Computed values

crystal & space group & theory & result \\
\hline
C12H8CdN10S2 & Aea2, orthorhombic & r2SCAN+rVV10 & nearest neighbours (C–H) 1.08 Å; nearest neighbours (C–N) 1.18 Å; nearest neighbours (C–S) 1.61 Å; nearest neighbours (Cd–N) 2.27 Å \\
RbTlMnBr6 & P-31c, trigonal & r2SCAN+U+rVV10 & nearest neighbours (Mn–Br) 2.48 Å; nearest neighbours (Tl–Br) 3.33 Å; nearest neighbours (Rb–Br) 3.36 Å \\
Rb2PaI4Cl2 & C2/m & r2SCAN+rVV10 & nearest neighbours (Pa–Cl) 2.60 Å; nearest neighbours (Pa–I) 3.05 Å; nearest neighbours (Rb–Cl) 3.36 Å \\
FeAsSe & Pmn2_1, orthorhombic & r2SCAN meta-GGA & nearest neighbours (Fe–As) 2.34 Å; nearest neighbours (Fe–Se) 2.37 Å \\
CuFeCrSe4 & P4_122, tetragonal & r2SCAN meta-GGA & nearest neighbours (Cu–Se) 2.37 Å; nearest neighbours (Fe–Se) 2.45 Å; nearest neighbours (Cr–Se) 2.52 Å \\
Ca2Zn4In3Ga & P-4m2 & r2SCAN meta-GGA & nearest neighbours (Zn–In) 2.61 Å; nearest neighbours (Zn–Ga) 2.68 Å; nearest neighbours (Ca–Zn) 3.28 Å \\
rubidium ruthenate (Rb2RuO4) & Pnma, orthorhombic & r2SCAN meta-GGA & nearest neighbours (Ru–O) 1.76 Å; nearest neighbours (Rb–O) 2.78 Å \\
Bi2CuTiO6 & P2_1/c, monoclinic & r2SCAN meta-GGA & nearest neighbours (Ti–O) 1.95 Å; nearest neighbours (Cu–O) 1.97 Å; nearest neighbours (Bi–O) 2.23 Å \\
Rh2GaAl & P4/mmm, tetragonal & r2SCAN meta-GGA & nearest neighbours (Rh–Al) 2.59 Å; nearest neighbours (Rh–Ga) 2.59 Å \\
TiNiIr & P63/mmc & r2SCAN meta-GGA & nearest neighbours (Ti–Ni) 2.39 Å; nearest neighbours (Ir–Ir) 2.65 Å \\
Cs3Ag2AcF9 & P-3m1, trigonal & r2SCAN meta-GGA & nearest neighbours (Ag–F) 2.28 Å; nearest neighbours (Ac–F) 2.39 Å; nearest neighbours (Cs–F) 3.02 Å \\
CaNi4In2 & I4/mcm, tetragonal & r2SCAN meta-GGA & nearest neighbours (Ni–Ni) 2.45 Å; nearest neighbours (Ni–In) 2.55 Å; nearest neighbours (Ca–Ni) 3.04 Å \\
BaO6H4 & P1, triclinic & r2SCAN meta-GGA & nearest neighbours (O–H) 0.98 Å; nearest neighbours (O–O) 1.46 Å; nearest neighbours (Ba–O) 2.65 Å \\
PdCr6S8 & R-3, rhombohedral & r2SCAN meta-GGA & nearest neighbours (Pd–S) 2.30 Å; nearest neighbours (Cr–S) 2.32 Å \\
Hf4MoAl3 & P4/mmm, tetragonal & r2SCAN meta-GGA & nearest neighbours (Hf–Mo) 2.87 Å; nearest neighbours (Hf–Al) 2.88 Å \\
Hf3RhIrCuAl3 & P-6, hexagonal & r2SCAN meta-GGA & nearest neighbours (Cu–Al) 2.49 Å; nearest neighbours (Rh–Al) 2.71 Å; nearest neighbours (Ir–Al) 2.72 Å; nearest neighbours (Hf–Rh) 2.76 Å \\
In3ZrSe6 & P2_1/m, monoclinic & r2SCAN+rVV10 & nearest neighbours (In–Se) 2.54 Å; nearest neighbours (Zr–Se) 2.81 Å \\
YPtAsO & P4/nmm, tetragonal & r2SCAN meta-GGA & nearest neighbours (Y–O) 2.29 Å; nearest neighbours (Pt–As) 2.49 Å \\
A15 V3Ir & Pm-3n & r2SCAN meta-GGA & nearest neighbours (V–V) 2.38 Å; nearest neighbours (V–Ir) 2.66 Å \\
Nb2SiTe4 & P2_1/c, monoclinic & r2SCAN+rVV10 & nearest neighbours (Si–Te) 2.71 Å; nearest neighbours (Nb–Si) 2.76 Å \\
ScPtAs & F-43m, cubic & r2SCAN meta-GGA & nearest neighbours (Pt–As) 2.65 Å; nearest neighbours (Sc–Pt) 2.65 Å \\
TlCeS2Cl & P21/m & r2SCAN+rVV10 & nearest neighbours (Ce–Cl) 2.61 Å; nearest neighbours (Ce–S) 2.68 Å; nearest neighbours (Tl–S) 3.20 Å \\
Na5SrNbP4 & Cc, monoclinic & r2SCAN meta-GGA & nearest neighbours (Nb–P) 2.38 Å; nearest neighbours (Na–P) 2.85 Å; nearest neighbours (Sr–P) 3.02 Å \\
Sc2NiPt3 & Cmmm, orthorhombic & r2SCAN meta-GGA & nearest neighbours (Sc–Pt) 2.68 Å; nearest neighbours (Sc–Ni) 2.73 Å \\
LaPdSn2 & P2_1/m, monoclinic & r2SCAN meta-GGA & nearest neighbours (Pd–Sn) 2.61 Å; nearest neighbours (La–Sn) 3.38 Å \\
Au3In4 & C2/m, monoclinic & r2SCAN meta-GGA & nearest neighbours (Au–In) 2.76 Å; nearest neighbours (Au–Au) 2.77 Å \\
SrY2F8 & C2, monoclinic & r2SCAN meta-GGA & nearest neighbours (Y–F) 2.19 Å; nearest neighbours (Sr–F) 2.51 Å \\
MnPd2Te3 & C2/m & r2SCAN meta-GGA & nearest neighbours (Pd–Te) 2.61 Å; nearest neighbours (Mn–Te) 2.76 Å \\
V6P2N & C2/m, monoclinic & r2SCAN meta-GGA & nearest neighbours (V–N) 2.00 Å; nearest neighbours (V–P) 2.34 Å \\
Pd15GaBi4 & P4/mmm & r2SCAN meta-GGA & nearest neighbours (Pd–Ga) 2.72 Å; nearest neighbours (Pd–Pd) 2.72 Å; nearest neighbours (Pd–Bi) 2.86 Å \\
La5Al9 & R-3m, rhombohedral & r2SCAN meta-GGA & nearest neighbours (Al–Al) 2.72 Å; nearest neighbours (La–Al) 3.10 Å \\
Zr2Al3 & P4/m, tetragonal & r2SCAN meta-GGA & nearest neighbours (Zr–Al) 2.81 Å; nearest neighbours (Al–Al) 2.88 Å \\